Formula  Symmetry  System  Theory  Result
Hg2ZnSeTe2  P3m1  -  PBEsol  ΔEf -0.22 eV/atom
rock-salt indium monoarsenide  -  under 1 GPa pressure  HSE06  near-Fermi-level density of states (DOS, window half-width ≈ 0.2 eV) 0.453 states/eV per atom; mean Fermi velocity ⟨vF⟩ 9.706 10⁵ m/s